Calculated properties

| formula | symmetry | system | functional | remark | electron affinity [eV] |
|---|---|---|---|---|---|
| (010)-oriented Mg6S5Se surface | C2/m | 5.5-Å-thick slab | r2SCAN+D3(BJ) | - | 3.64 |
| TaMoReS6 | - | neutral Mo_S (next to 1 Re and 2 Ta) in a sheet, supercell of 27 atoms | r2SCAN | doubtful | 4.79 |
| MgV2O2F8 | C2/m | sheet, 3 layers | rVV10 | - | 6.61 |
| ZrPtSe4 | C2/m | sheet, 1 layer | EV93 | - | 4.17 |
| (110)-oriented KCuH2 surface | C2/m | 16.6-Å-thick slab | r2SCAN | - | 1.39 |
| (11-20)-oriented CsRbAuCl surface | R3m | 14.4-Å-thick slab | PBEsol | - | 1.93 |
| (11-20)-oriented MgPb2SSe2 surface | P3m1 | 10.2-Å-thick slab | LDA | - | 3.82 |
| (110)-oriented Sr4PbS5 surface | I4/m | 13.3-Å-thick slab | HSE06 | - | 1.16 |
| Pb3SnS4 | R-3m | (10-10) surface, 6.0 Å film | TM | - | 4.21 |
| (11-20)-oriented K4MgCdSn2 surface | P-6m2 | 5.2-Å-thick slab | r2SCAN | - | 2.00 |
| (11-20)-oriented SrInAlGe2 surface | P3m1 | 4.4-Å-thick slab | PBEsol+D3 | - | 3.59 |
| Ag2AuVS4 | I-42m | (100) surface, 13.8 Å film | HSE06 | - | 5.57 |
| (11-20)-oriented FrLuS2 surface | R-3m | 7.9-Å-thick slab | r2SCAN+SOC | - | 1.56 |
| cadmium monoxide (CdO) | - | thin (110)-oriented layer, thickness ≈ 11 Å | HSE03 | doubtful: this k-mesh is coarse for a metal | 4.21 |
| (110)-oriented Y2NiF8 surface | C2/m | 11.0-Å-thick slab | PBEsol | - | 3.78 |
| ReSeTe | P-1 | sheet, 1 layer | MS-B86bl | - | 3.62 |
| (010)-oriented Ga3Al2N2Sb3 surface | Cm | 5.7-Å-thick slab | r2SCAN | - | 4.31 |
| BeGeN2 | Pna21 | (010) surface, 8.9 Å film | HISS+SOC | - | 2.72 |
| WSeTe | Pmmn | 2D sheet, layer count 2 | optB86b-vdW | - | 3.92 |
| (010)-oriented HgTl2SnI4 surface | C2/m | 9.3-Å-thick slab | HSE12s | - | 3.15 |
| GeSSe | Pmm2 | 2D sheet, layer count 3 | r2SCAN+D3(BJ) | doubtful | 4.08 |
| barium tellurate (BaTeO4) | P2_1/c | (001) surface, 13.5-Å-thick slab | LAK | - | 2.33 |
| (110)-oriented ScInZnSe3 surface | Cmcm | 11.2-Å-thick slab | r2SCAN | - | 3.58 |
| Ag2Cr2TiSe6 | P-31m | (10-10) surface, 10.8 Å film | HSE06 | - | 4.81 |